HSE06 predicts that C_{S}–C_{S} in 2H-MoS2 (2H polytype, at the measured lattice, charge -2, D3h symmetry) has a bond length C-C (at the defect) of 1.615 Å.